Calculated properties

Pd2PtTe6 (C2/m, no. 12) by r2SCAN+rVV10 → atomic volume 26.7 A^3/atom
ordered Hf0.5Ti0.5Sb0.5As0.5 (P-6m2, no. 187) by DFT (r2SCAN) → worst-axis resistivity scaling figure of merit ρ_0 × λ 51.2 ×10⁻¹⁶ Ω m²
La2Zn5Si3 (P-4m2, no. 115) by DFT (r2SCAN) → 3p orbital population per Si atom (occupied states) 3.1, occupied Si 3p band center relative to the Fermi level -3.92 eV
AlCrF6 (R-3, no. 148) by r2SCAN+U → K_0 43 GPa
Mg6In5Sb (P2/m, no. 10) by DFT (r2SCAN) → K_0 47 GPa
CuIn3Sn (C2/m) by DFT (r2SCAN) → N(E_F) including spin-orbit coupling 0.36 per eV per atom
TlAcSeS (R3m, no. 160) by r2SCAN + spin-orbit coupling → SOC-induced valence-band spin splitting 0.00 meV, linear-in-k valence-band spin-splitting parameter 0.06 eV Å, spin splitting Δ_CB 0.00 meV, conduction-band spin-splitting constant α 0.09 eV Å
Zr5IrZn4 (P4/mmm, no. 123), 193Ir Mössbauer effect by DFT (r2SCAN) → Ir Mössbauer isomer shift with respect to iridium metal 1.76 mm/s
Hf3Fe2Ir (P4/mmm, no. 123) by DFT (r2SCAN) → wavelength of the dip in R(λ) 470 nm, dip reflectivity R_dip 46 %
AgSbSe2 (C2/c, no. 15) by r2SCAN+rVV10 → principal EFG component V_zz at the Se site 14.7 ×10²¹ V/m², η of the EFG at Se 0.38
KCa2AcTe4 (P2/m, no. 10) by r2SCAN+rVV10 → CBM effective mass 0.43 m_e
AgGaO(SO4) (C2/c, no. 15) by r2SCAN shifted to the HSE06 gap → photon energy hν at the 1 per micron onset of direct absorption 4.91 eV, calculated absorption onset relative to the band gap 0.98 eV, photon energy hν at the 10 per micron onset of direct absorption 6.74 eV, 589 nm absorption coefficient due to k-conserving transitions 0.00 per μm, ideal PCE at 0.5 μm absorber thickness (direct transitions only) 0.0 %